Within r2SCAN, BiGaSbO₆ (space group #163) is found to have a R(450 nm) of 17 %, a R(550 nm) of 19 %, a R(633 nm) of 16 % and a R(650 nm) of 16 %.

Y₂NiZn (space group #38) was studied in r2SCAN, where its width of the hyperbolic frequency range equals 0.00 eV and its mean imaginary part of the interband dielectric function from 800 to 2500 nm equals 44.

Within r2SCAN shifted to the HSE06 gap, BaZrMoN₄ (space group #11) is found to have a long-wavelength refractive index of 2.53, an ε_∞ of 6.42, a real part of the complex refractive index at 589 nm of 2.70, an optical birefringence (λ → ∞) of 0.241, a birefringence at 589 nm of 0.260 and an optical absorption edge at 1 μm⁻¹ (direct transitions only) of 2.71 eV.

Within HSE06, Mn₂Ga₂Se₅ (space group #164) is found to have a calculated VBM–CBM gap of 0.7 eV.

C14H12N2O3 (space group Cc) was studied in r2SCAN+SOC, where its spin-splitting energy ΔE (VB) equals 0.00 meV and its conduction-band spin splitting equals 0.00 meV.

RbBiTi2O6 (space group C2/c) was studied in r2SCAN, where its cell volume per atom equals 18 Å³/atom.

NiCu₂Au₈ (space group #12) was studied in r2SCAN, where its worst-axis ρ_0λ equals 12.8 ×10⁻¹⁶ Ω m².

Within r2SCAN, InTa₂S₆ (space group #164) is found to have a worst-axis ρ_0λ of 95.1 ×10⁻¹⁶ Ω m².

Within r2SCAN+SOC, LaPdF₇ (space group #14) is found to have a r2SCAN-calculated gap including spin-orbit effects of 2.50 eV.

Within r2SCAN+U, KNaNpBr6 (space group P-31c) is found to have an avg. Bader vol. (K) of 23.2 Å3, an avg. Bader vol. (Na) of 9.8 Å3, an avg. Bader vol. (Np) of 19.6 Å3 and an avg. Bader vol. (Br) of 44.8 Å3.

Within r2SCAN+U+rVV10, Mn3PtO8 (space group R-3m) is found to have a mean atoms-in-molecules (AIM) charge on Mn of 1.99 e, a mean atoms-in-molecules (AIM) charge on Pt of 1.62 e and a mean atoms-in-molecules (AIM) charge on O of -0.95 e.

Within HSE06, Sm6US12 (space group R-3) (remark: 4f levels left out) is found to have a calculated VBM–CBM gap of 2.0 eV.

Within r2SCAN+U, Cs₂NpBr₂Cl₄ (space group #139) is found to have a cesium electric field gradient (V_zz) of 0.94 ×10²¹ V/m², a η_Q(Cs) of 0.00, a magnitude of e²qQ/h at the Cs site of 0.078 MHz, a highest NQR transition frequency for Cs of 0.017 MHz, a bromine electric field gradient (V_zz) of 8.13 ×10²¹ V/m² and a η_Q(Br) of 0.00.

Ra(BF₄)Cl (space group #31) was studied in r2SCAN, where its first-neighbor distance r(B–F) equals 1.39 Å, its first-neighbor distance r(Ra–F) equals 2.79 Å and its first-neighbor distance r(Ra–Cl) equals 3.20 Å.

Within r2SCAN shifted to the HSE06 gap, Ba₂SrTi₃O₉ (space group #35) is found to have a real part of the refractive index for E ∥ a at 589 nm of 2.33, a refractive index n_b at 589 nm of 2.33 and a c-axis refractive index at 589 nm of 2.27.

ZnGa₈Al₅ (space group #82) was studied in r2SCAN, where its absorptive part of the interband relative permittivity at 0.5 eV equals 247, its absorptive part of the interband relative permittivity at 0.75 eV equals 148, its absorptive part of the interband relative permittivity at 1 eV equals 111, its absorptive part of the interband relative permittivity at 1.25 eV equals 74, its absorptive part of the interband relative permittivity at 1.5 eV equals 55 and its absorptive part of the interband relative permittivity at 2 eV equals 38.